First-principles data

compound & space group & theory & K_0 [GPa] \\
\hline
GaNbO₄ & I4̄ & MACE-MPA-0+D3(BJ) (machine-learned potential) & 11 \\
SrZnSb & C2/m & DFT-LDA & 53 \\
Ti3Nb3C4Si2 & P3m1 & GGA-PBEsol & 217 \\
TaMoNiPt & Pmmm & PET-OMat-S (machine-learned potential) & 230 \\
MoPtAl2 & P4/mmm & GGA-PBEsol & 194 \\
TiTaMoAl & F4̄3m & DFT-LDA & 192 \\
β-CsSiH₃ & - & DFT-LDA & 15 \\
YCuAu₂ & P4/mmm & HSE & 92 \\
PdAg & Pmmn & PET-OMAD-S (machine-learned potential) & 150 \\
CaTlInBr3Cl & Cm & PET-OMAD-S (machine-learned potential) & 11 \\
Li₂Tl₂STe₂Se & C2 & HSEsol & 31 \\
K₂SeO₄ & I4/mmm & MACE-MPA-0 (machine-learned potential) & 35 \\